Calculated properties

When a neutral Sn antisite on the Pb site (next to 6 Se) in ordered PbSn4Se2.5Te2.5 (P1) (40-atom supercell, referenced to the pure elements) is calculated with r²SCAN+rVV10 (remark: doubtful: it includes the strain energy of another functional's geometry), the formation energy is 0.5 eV.

We ran DFT-PBEsol on a neutral vacancy on the Mo sublattice (site 1 of 4) in Mo4C3 (R3m) (28-atom supercell, Mo-rich conditions) and found that its formation energy is 2.9 eV.

When a neutral vacancy on the W sublattice (site 3 of 3) in TaW7 (P-4m2) (32-atom supercell, W-rich conditions) is calculated with SOGGA11 (remark: doubtful: it includes the strain energy of another functional's geometry), the formation energy is 3.3 eV.

We ran vdW-DF-C09 on a neutral Sb vacancy (site 1 of 4) in Ga7PAs2Sb4 (Imm2) (28-atom cell, from the pure elements) (remark: doubtful: it includes the strain energy of another functional's geometry) and found that its formation energy is 2.2 eV.

We ran DFT-PBEsol on a neutral vacancy on the S sublattice (next to 2 Mo and 1 W) in a sheet of ordered W0.5Mo0.5STe (36-atom supercell, referenced to the pure elements) and found that its formation energy is 3.4 eV.

We ran DFT (r2SCAN) on a neutral Zr vacancy (site 1 of 7) in Zr7C3N4 (Cm) (42-atom cell, from the pure elements) and found that its formation energy is 6.0 eV.

We ran SevenNet-l3i5+D3(BJ) (machine-learned potential) on a neutral H interstitial in P (Amm2) (24-atom cell, from the pure elements) (remark: doubtful: it relaxed to a cell whose proportions differ from the given one's by over 8%) and found that its formation energy is -0.1 eV.

We ran DFT (r2SCAN) on a neutral Al antisite on the Mg site (site 3 of 3) in Mg3GaAlN4 (Cc) (36-atom supercell, referenced to the pure elements) and found that its formation energy is 2.2 eV.

When a neutral Ga antisite on the Sb site (site 1 of 2) in ordered GaAs0.625Sb0.375 (P-4) (32-atom supercell, referenced to the pure elements) is calculated with PET-OMat-S (machine-learned potential), the formation energy is 1.2 eV.

We ran hybrid DFT (HSE06) on a neutral vacancy on the Y sublattice in L12 YPd3 (Pm-3m) (32-atom supercell, Pd-rich conditions) (remark: doubtful: it includes the strain energy of another functional's geometry) and found that its formation energy is 1.6 eV.

We ran PET-MAD-S 1.6 (machine-learned potential) on a neutral Te vacancy (site 6 of 6) in HgZnTe2 (P1) (24-atom cell, from the pure elements) and found that its formation energy is 1.6 eV.

When a neutral Y vacancy in MgY3N (Pm-3m) (40-atom cell, from the pure elements) is calculated with vdW-DF3-opt2 (remark: doubtful: it includes the strain energy of another functional's geometry), the formation energy is 2.6 eV.

We ran DFT-PBEsol on a neutral C vacancy in Zr2AuC (P21/m) (32-atom cell, from the pure elements) and found that its formation energy is 2.4 eV.

We ran DFT-PBEsol on a neutral vacancy on the Ga sublattice (12-fold site) in AgGa4Al3 (P-1) (32-atom supercell, referenced to the pure elements) (remark: doubtful: the cells may differ in a second way, such as a distortion that only some of them made, so their differences needn't come from the stated change) and found that its formation energy is 0.3 eV.

We ran DFT (LDA) on a neutral Mg vacancy (7-fold site) in CaMg2AsSb (P3m1) (45-atom cell, from the pure elements) (remark: doubtful: it includes the strain energy of another functional's geometry) and found that its formation energy is 2.5 eV.

We ran hybrid DFT (HSE06) on a neutral vacancy on the Al sublattice in YZn2Al2 (I4/mmm) (25-atom supercell, referenced to the pure elements) (remark: doubtful: it includes the strain energy of another functional's geometry) and found that its formation energy is 1.6 eV.

When a neutral Se antisite on the Pt site (next to 6 Se) in SnPt2SSe5 (P3m1) (36-atom supercell, referenced to the pure elements) is calculated with r²SCAN+rVV10, the formation energy is 2.0 eV.

When a neutral Ti antisite on the vanadium site (site 2 of 2) in Ti2V2CrC5 (R3m) (40-atom supercell, referenced to the pure elements) is calculated with DFT-PBEsol (remark: doubtful: the cells may differ in a second way, such as a distortion that only some of them made, so their differences needn't come from the stated change), the formation energy is -0.7 eV.

We ran DFT (r2SCAN) on a neutral vacancy on the P sublattice in BaPdCu5P2 (P4/mmm) (36-atom supercell, referenced to the pure elements) and found that its formation energy is 2.2 eV.

When a neutral native I interstitial in hafnium(III) iodide (P-31m) (24-atom supercell, I-rich conditions) is calculated with r²SCAN+D3(BJ), the formation energy is 0.7 eV.

When a neutral Al-on-Ga antisite in Hf2GaAl3 (R-3m) (24-atom cell, from the pure elements) is calculated with PET-OMat-S (machine-learned potential), the formation energy is 0.0 eV.

When a neutral Mo-on-V antisite in Mo2VO6 (P42/mnm) (36-atom cell, from the pure elements) is calculated with GAM (remark: doubtful: it includes the strain energy of another functional's geometry), the formation energy is 2.2 eV.

We ran PET-MAD-S 1.6 (machine-learned potential) on a neutral vacancy on the vanadium sublattice (next to 2 Pd and 12 V) in V7Pd (I4/mmm) (32-atom supercell, V-rich conditions) and found that its formation energy is 2.5 eV.

When a neutral C interstitial in BaCaMgZn (F-43m) (32-atom cell, from the pure elements) is calculated with DFT (r2SCAN), the formation energy is 1.2 eV.